Q: What does HSE06 hybrid DFT give for In2VO5 [Pna21]?
A: The Λ at κ_cum/κL = 0.5 (HSE06 phonon BTE, 300 K) is 43.1 nm, the proportion of heat-carrying phonon scattering due to 4-phonon interactions at 300 K (Peierls-Boltzmann equation, HSE06 hybrid functional) is 3.9 % and the κL/κL,bulk for a grain size of 50 nm (HSE06, 300 K) is 58.9 %.

Q: What does HSE06 hybrid DFT give for Lu1 Mo1 O4 [C2/c]?
A: The Λ at κ_cum/κL = 0.5 (HSE06 phonon BTE, 300 K) is 32.2 nm and the proportion of heat-carrying phonon scattering due to 4-phonon interactions at 300 K (Peierls-Boltzmann equation, HSE06 hybrid functional) is 5.0 %.

Q: What does HSE06 hybrid DFT give for zircon gadolinium vanadate?
A: The Λ at κ_cum/κL = 0.5 (HSE06 phonon BTE, 300 K) is 35.9 nm and the proportion of heat-carrying phonon scattering due to 4-phonon interactions at 300 K (Peierls-Boltzmann equation, HSE06 hybrid functional) is 6.2 %.

Q: What does HSE06 hybrid DFT give for M'-type gadolinium tantalate?
A: The Λ at κ_cum/κL = 0.5 (HSE06 phonon BTE, 300 K) is 25.7 nm and the proportion of heat-carrying phonon scattering due to 4-phonon interactions at 300 K (Peierls-Boltzmann equation, HSE06 hybrid functional) is 4.7 %.